Computed values

(111) face of bare nickel, ordered monolayer of the alkyne C12H5F17 (R-C≡CH → RCC* + ½ H2, R = 1H,1H,2H,2H-perfluorodecyl), packing density 3.21 molecules/nm², 1 per supercell by BEEF-vdW on rev-vdW-DF2 geometries (remark: not checked against measurements; uncertain by about 0.2 μB) → change in the ferromagnetic slab's spin moment on coating -1.2 μB per molecule
(0001) face of bare cobalt, ordered monolayer of the sulfonic acid C10H5F17O3S (R-SO3H → RSO3* + ½ H2, R = 1H,1H,2H,2H-perfluorodecyl), packing density 2.72 molecules/nm², 1 per supercell by r2SCAN+rVV10 on rev-vdW-DF2 geometries (remark: not checked against measurements; uncertain by about 0.2 μB) → change in the ferromagnetic slab's spin moment on coating 0.7 μB per molecule